Calculated properties

Crystal  Space group  Case  Functional  Vacuum work function [eV]
(112̄0) PbGeCSi surface  R3m  t_film = 7.7 Å  PBE  4.20